Q: What does DFT (r2SCAN) give for Al1 Cd2 Li1 O4 [I-42m] (remark: doubtful)?
A: The hole effective mass mh* harmonically averaged over directions is 2.984 m_0.

Q: What does DFT (r2SCAN) give for NaBa2TlI6 [R3]?
A: The D_calc is 4.263 g/cm3, the average nearest-neighbor distance is 3.319 Å, the length of lattice vector a is 8.610 Å, the lattice parameter c is 23.00 Å and the mean Na-site bond distance (CN = 6) is 3.270 Å.